DFT results

We ran hybrid DFT (HSE06) on LiInTe [P4/nmm, #129] and found that its calculated band gap is 0.93 eV.

We ran DFT (r2SCAN) on GdHf6NbO16 [P1, #1] and found that its density is 9.17 g/cm³, its energy above competing phases is 39 meV/atom and its cohesive energy is 7.59 eV/atom.

When KBeB3O6 [C222_1, #20] is calculated with DFT (r2SCAN), the net magnetic moment is 0.00 μB/atom.

When a (111)-oriented surface of MgTiO3 [Ibca, #73] is calculated with DFT (r2SCAN), the surface energy is 0.96 J/m2.